Computed values

| formula | symmetry | system | theory | remark | electron affinity χ [eV] | measured |
|---|---|---|---|---|---|---|
| Sc2GaN3 | P-3m1 | (10-10) surface, 8.1 Å film | PBE | - | 3.18 | - |
| mercury selenide (HgSe) | - | (110)-oriented slab, about 9 Å thick | PBEsol | - | 4.75 | - |
| zinc-blende aluminum arsenide | F$\bar{4}$3m | (110) surface, 6.1 Å film | PBE | - | 5.02 | AlAs (zincblende, F-43m): electron affinity = 3.5 eV (298 K) |
| As1 Ga3 P2 | Imm2 | (010) surface, 5.8 Å film | PBEsol | - | 5.02 | - |
| cubic boron arsenide | - | (110) surface, 10.2 Å film | PBEsol | - | 4.83 | - |
| Bi1 O6 Sb1 Sr1 | P312 | (11$\bar{2}$0) surface, 8.2 Å film | PBEsol | - | 5.89 | - |
| Mo1 Se4 W1 | Pmmn | isolated sheet, 2 layers | HSE06@PBE | - | 3.49 | - |
| Ca2PI | R-3m | (11-20) surface, 4.3 Å film | LDA | - | 2.70 | - |
| CdZnSSe | P3m1 | (11-20) surface, 6.1 Å film | HSE06@PBE | - | 3.71 | - |
| As2 Ga3 Sb1 | Imm2 | (100) surface, 8.2 Å film | HSE06@PBE | - | 3.68 | - |
| O4 Si1 Sn1 | Pmn2$_1$ | (100) surface, 6.0 Å film | PBEsol | doubtful: the cells may differ in a second way, such as a distortion that only some of them made, so their differences needn't come from the stated change | 6.18 | - |
| mercury sulfide (HgS) | P6$_3$mc | (10$\bar{1}$0) surface, 7.2 Å film | PBE | - | 4.61 | - |
| villiaumite (sodium fluoride) | - | (001) surface, 11.6 Å film | SCAN | - | 0.65 | - |
| InGaSe2 | P-3m1 | sheet, 3 layers | revPBE+D3(BJ) | doubtful | 4.31 | - |
| Ga5P4As | R3m | (11-20) surface, 5.8 Å film | r2SCAN | - | 4.97 | - |
| Bi1 S1 Sb1 Te2 | R3m | isolated sheet, 1 layer | HSE06@PBE | doubtful | 4.05 | - |